{"compound": "Ni-Cu compound Ni8Cu", "space_group": "I4/mmm", "system": "transition: Curie", "method": "r2SCAN linear response, Monte Carlo", "linear-response Curie temperature TC [K]": 633}
{"compound": "Lu-Y-Co compound LuYCo4", "space_group": "F-43m", "system": "transition: Curie", "method": "r2SCAN linear response, Monte Carlo", "linear-response Curie temperature TC [K]": 696}
{"compound": "Fe3Co9Si4 (iron cobalt silicide)", "space_group": "I4/mmm", "system": "transition: Curie", "method": "r2SCAN linear response, Monte Carlo", "linear-response Curie temperature TC [K]": 1519}